Simulation summary

Within PBEsol, Cr substituting for Nb in CeNbO4 [C2/c] (1 in 4) is found to have a length of lattice vector a of 6.917 Å, a b-axis length of 11.03 Å, a length of lattice vector c of 5.056 Å, a doped-site bond distance d_avg, averaged over the 4 nearest neighbours of 1.944 Å and a lattice volume change on a per-atom basis of -3.070 %.